| Formula | Symmetry | System | Theory | Remark | Result |
|---|---|---|---|---|---|
| the gas-phase ligand exchange ZrF4 + SiH2Cl2 → ZrHF3 + SiHCl2F | - | - | ωB97M-V//ωB97X-D3(BJ) | not checked against measurements | ΔH_rxn at 298 K 72.7 kJ/mol; reaction free energy ΔG at 100 °C and 1 bar 67.1 kJ/mol; reaction free energy ΔG at 200 °C and 1 bar 65.5 kJ/mol; reaction free energy ΔG at 300 °C and 1 bar 63.9 kJ/mol; reaction free energy ΔG at 400 °C and 1 bar 62.3 kJ/mol |
| 4H-carborundum | P63mc | B replacing Si complexed with S replacing C, 4H polytype, charge +1, on the Si site with 4 C at 1.88 to 1.89 Å and the C site with 4 Si at 1.88 to 1.90 Å, atom: Si with 3 C at 1.84 Å and 1 S at 2.18 Å, 2.2 Å from the defect | DFT-r2SCAN | - | ground-state partial charge on silicon from Bader analysis 2.72 e; change in Si Bader charge relative to the perfect crystal -0.02 e |
| zinc-blende gallium(III) arsenide | F-43m | Sn replacing Ga complexed with a Ga monovacancy, in its lowest form at each charge | DFT-HSE06 | - | defect relaxation volume for q = 0 -1.8 Å^3; minimum dE_f/dε over defect orientations for biaxial tensile strain in the (001) plane, charge state 0 -19 meV/%; largest (most positive or least negative) strain derivative of the formation energy among defect orientations, (001) biaxial tension, q = 0 30 meV/%; dE_f/dε for uniaxial stress ∥ [110] (ε > 0 in tension, q = 0, min. over orientations) -30 meV/%; maximum ∂E_form/∂ε over orientations, uniaxial tension along [110] with lateral relaxation, charge state 0 23 meV/% |
| wet-etch step in which aqueous HF2⁻ breaks the Ge-Si bond of the SiGe cluster model GeH2F-SiH3 | - | 3 further explicit waters, etchant at 1 mol/L, a second alternative to the lowest path found, associative path | r²SCAN-D4/SMD//B3LYP-D4 | this method missed its lab check; rough, as a constrained structure stands in for a saddle; ωB97M-V's barriers for Ge and SiGe are far above those from measured etch rates | ΔG‡(25 °C, largest rise from reactants or any earlier minimum) 143.6 kJ/mol |
| cubic Sc2O3 | Ia-3 | Si on O's site | DD-RSH-CAM | - | distance between Si and its nearest neighbor O in the 0 charge state 1.76 Å; off-centre displacement of the Si atom at charge 0 1.19 Å; distance between Si and its nearest neighbor O in the -1 charge state 1.90 Å; off-centre displacement of the Si atom at charge -1 1.08 Å; distance between Si and its nearest neighbor Sc in the -2 charge state 2.38 Å; off-centre displacement of the Si atom at charge -2 0.75 Å |
| undercoordinated As with one dangling bond, two bonds to Ga and one to Al near the interface of Al2O3-capped, As-terminated GaAs(001) | - | 1.0 Å into the GaAs from interface 2, the lower As-terminated (001) face of GaAs against Al2O3, total charge 0, reaction: As• + NH3 → As-NH2 + H | r²SCAN+rVV10 + transition-state theory with a kT/h prefactor | one path at one site in one model; the released atom ends up bonded, not free; not checked against measurements | log₁₀ of the forward reaction rate (s⁻¹) including zero-point energy at 125 °C -2.5; log₁₀ of the forward reaction rate (s⁻¹) including zero-point energy at 400 °C 4.0; common logarithm of the zero-point-corrected back-reaction rate in s⁻¹ at 125 °C -5.0; common logarithm of the zero-point-corrected back-reaction rate in s⁻¹ at 400 °C 2.6 |
| bixbyite indium sesquioxide | Ia-3 | Hf replacing In complexed with an O monovacancy, on the In site with 6 O neighbours at a mean 2.19 Å, net spin 1 μB at charge +2 and 0 μB at charge +1 | DFT-HSE06 | the pair isn't bound at some charges; such values missed their lab check | Franck–Condon shift d_FC in charge state +2, from the geometry of charge state +1 0.79 eV; electron–phonon coupling strength (Huang–Rhys factor) in charge state +2, from the geometry of charge state +1 46; effective phonon energy at charge +2, +2/+1 configuration coordinate 13 meV; effective phonon energy at charge +1, +2/+1 configuration coordinate 16 meV |
| amorphous indium gallium zinc oxide with an atomic ratio of In:Ga:Zn = 10:1:1 | - | O atom (of a hydroxyl; neighbours Zn at 2.00 Å (which has 5 O), In at 2.24 Å (6 O), In at 2.32 Å (6 O); H at 0.990 Å; 0.99 Å from the defect) at interstitial H (charge +1; as a hydroxyl; nearest metals Zn at 2.5 Å, In at 2.8 Å, In at 2.9 Å, In at 3.0 Å and In at 3.0 Å) | HSE06 on r²SCAN geometries | such values missed their lab check; a learned potential made the glass; the structure isn't a minimum in HSE06; includes a lasting rearrangement of the glass | C_Q(¹⁷O) -5.95 MHz; electric field gradient asymmetry parameter 0.06 |
| Al(CH3)2 adsorbed on Al-terminated RuAl(100) precovered with 5.6 Cl per nm² | - | 1.07 nm² cell | RPBE//rev-vdW-DF2 | the same calculation in rev-vdW-DF2 missed its lab check on clean surfaces; the search may have missed a lower arrangement of the layer | E_form (ref. Al(s), CH4(g), H2(g)) 0.86 eV; adsorption energy penalty vs. the clean surface (positive = weaker binding) -0.59 eV |
| alpha-quartz silicon dioxide | - | S replacing O complexed with H in an interstitial position, in its lowest form at each charge | DD-r²SCAN | not checked against measurements | minimum eigenvalue of the elastic dipole tensor P(q = +1), electron chemical potential at the VBM (positive for a defect that expands the host) 1.1 eV; intermediate principal value of the elastic dipole tensor (positive = expansive) for charge state +1, Fermi level at the VBM 2.5 eV; highest principal component of the elastic dipole tensor, P_max (charge state +1, Fermi level at the valence band maximum, positive for expansion of the host) 9.0 eV |
| interstitial O near the interface of amorphous HfO2 on amorphous In2O3 | - | 2.5 Å into the amorphous HfO2 from interface 1, bonded to 2 Hf + 1 O at charge +2, bonded to 3 Hf at charge -2 | DFT-HSE06 | one site in one model; a metastable level; includes a wider rearrangement of the stack; the defect moves or rebonds away from this site; not converged with the cell's size; its depth differs with its charge; this method missed its lab check | (-1/-2) charge transition level above the a-In2O3 VBM 0.13 eV; conduction band minimum of amorphous In2O3 minus the (-1/-2) charge transition level 1.90 eV; (-1/-2) charge transition level above the a-HfO2 VBM 0.41 eV; conduction band minimum of amorphous HfO2 minus the (-1/-2) charge transition level 5.14 eV |
| amorphous indium gallium zinc oxide with an atomic ratio of In:Ga:Zn = 1:4:1 | - | O atom (neighbours Ga at 1.88 Å (which has 4 O), Ga at 1.90 Å (4 O), Ga at 1.95 Å (2 O); 3.16 Å from the defect) at an O vacancy holding one H (charge -1; as H on metal; the missing O was bonded to 3 Ga; nearest metals Ga at 1.5 Å, Ga at 2.1 Å, Ga at 2.4 Å, Ga at 3.7 Å and Ga at 3.8 Å) | DFT-r2SCAN | such values missed their lab check; a learned potential made the glass; metals trap two of the electrons, and in HSE06 such forms are almost never as stable as charge +1 | C_Q(¹⁷O) 5.93 MHz; electric field gradient asymmetry parameter 0.71 |
| Al3InAs4 | P-43m | Ta replacing In, an ordered alloy | r²SCAN with HSE06 band edges | spin-orbit coupling matters here, and is left out; less sure for a partly filled d or f shell | E(2+/+) - E_VBM 0.52 eV; E_CBM - E(2+/+) 1.63 eV; E(+/0) - E_VBM 0.99 eV; donor ionization energy (+/0) 1.16 eV |
| amorphous InGaZnO4 surface with 6.9 OH groups per nm² | - | band of the bend of OH bonded to Ga and In (the highest in wavenumber of 3 such; one mode per cell) at the reacting site before the step O-H* + O-SiH2(NEt2)* → (O)2SiH2* + HNEt2 (earlier: SiH2(NEt2)2 binds at O-H and loses NEt2 as HNEt2), 1.2 nm² cell | r²SCAN+rVV10 | such values missed their lab check in r2SCAN+rVV10; one small patch, and a learned potential made the glass | harmonic wavenumber 1164 cm-1 |
| Si(100)-(2×1), with one H on each dimer atom | - | band of the skeletal bend at CH bonded to two C and Hf (mixed with the bend of CH bonded to two C and Hf; the highest in wavenumber of 3 such; 2 modes per cell) at the reacting site after the step Si-H* + Hf(MeCp)2Me(OMe) → Si-Hf(MeCp)2(OMe)* + CH4, 1.2 nm² cell | rev-vdW-DF2 | not checked against measurements; the product may have lower forms | surface-normal component of the infrared intensity per cell 6.5 km/mol |
| gas-phase reaction e + PH2(NiPr2) → NiPr2⁺ + PH2⁻ + e (ion-pair formation, rearranged cation) | - | - | r²SCAN-D4//ωB97X-D3(BJ) | not checked against measurements | thermochemical threshold at 0 K 6.01 eV |
| surface reaction Mo(CO)6(ads) → Mo(CO)5(ads) + CO(ads) on Mo/N-terminated β-Mo2N(001) | - | - | harmonic transition-state theory on RPBE//rev-vdW-DF2 | only an estimate, as no saddle converged | log10 k_f(200 °C) in s⁻¹ 10.1; log10 k_f(300 °C) in s⁻¹ 10.6; log10 k_f(400 °C) in s⁻¹ 10.9; log10 of the reverse reaction rate per site in s⁻¹ at unit coverages and 300 °C -1.4; log10 γ at 300 °C, γ = reaction probability per gas-surface collision -0.9 |
| carbon | Fd-3m | substitutional O impurity, net spin 1 μB at charge -1 and 0 μB at charge -2 | DFT-HSE06 | such values missed their lab check | Franck–Condon shift d_FC in charge state -1, from the geometry of charge state -2 0.10 eV; electron–phonon coupling strength (Huang–Rhys factor) in charge state -1, from the geometry of charge state -2 1.5; effective phonon energy at charge -1, -1/-2 configuration coordinate 66 meV; Franck–Condon shift d_FC in charge state -2, from the geometry of charge state -1 0.14 eV; electron–phonon coupling strength (Huang–Rhys factor) in charge state -2, from the geometry of charge state -1 1.9; effective phonon energy at charge -2, -1/-2 configuration coordinate 74 meV |
| gaseous SnMeF2 | - | name: difluoro(methyl)tin | G0W0@ωB97X-D3(BJ)//ωB97X-D3(BJ) | not checked against measurements | binding energy of occupied level 1, counted from the highest, with levels of like energy grouped 9.6 eV; binding energy of occupied level 2, counted from the highest, with levels of like energy grouped 12.0 eV; binding energy of occupied level 3, counted from the highest, with levels of like energy grouped 12.8 eV; binding energy of occupied level 4, counted from the highest, with levels of like energy grouped 13.7 eV; binding energy of occupied level 5, counted from the highest, with levels of like energy grouped 14.0 eV; binding energy of occupied level 6, counted from the highest, with levels of like energy grouped 14.4 eV |
| antipolar orthorhombic (Pbca) ZrO2 with Be on 3.12% of the cation sites and compensating vacancies on 1.56% of the O sites | - | clamped to the polar phase's (001) plane at 0% biaxial strain, in its own lowest orientation, one quasi-random Zr31BeO63 cell | r²SCAN+rVV10 | - | crystal volume per cation-sublattice site 33.60 Å^3; average biaxial film stress σ_f (compressive negative) -0.5 GPa |
| metallic rhodium | Fm-3m | silver atoms randomly occupying rhodium lattice sites, 12.0 per 100 lattice sites | DFT-PBEsol | - | electronic density of states at the Fermi energy, N(E_F) 1.3 states/(eV atom) |
| aluminum trifluoride | - | Al primary knock-on atom (PKA), α-AlF3 structure, bonded to 6 F, 176-atom cell at 0 K, kicked along [1 -0.81 -0.19 0.09], 38° from pointing at a bonded neighbour, on a line that passes 1.0 Å from the F atom 3.4 Å ahead | r²SCAN molecular dynamics | - | max. PKA displacement (E_PKA = 35.7 eV) 3.77 Å; max. PKA displacement (E_PKA = 39.1 eV) 3.78 Å; max. PKA displacement (E_PKA = 42.8 eV) 3.65 Å |
| third transition state in the aqueous cleavage of the Si-Si bond of Si(OH)3-Si(SiH3)2GeH3 (a cluster model of SiGe) by water | - | 3 further explicit waters, in pure water, associative path; at this point: H transfer | ωB97M-V/SMD//B3LYP-D4 | - | intrinsic atomic orbital partial charge on the central silicon atom 1.92 e; leaving Si atom charge (IAO) -0.27 e |
| CH3 adsorbed on Al-terminated Al3Ti(110) precovered with 3.6 N(CH3)2 per nm² | - | 1.4 nm² cell | optB88-vdW//rev-vdW-DF2 | the same calculation in rev-vdW-DF2 missed its lab check on clean surfaces | adsorption energy, with more negative values meaning stronger binding -2.05 eV; adsorption energy penalty vs. the clean surface (positive = weaker binding) -0.10 eV |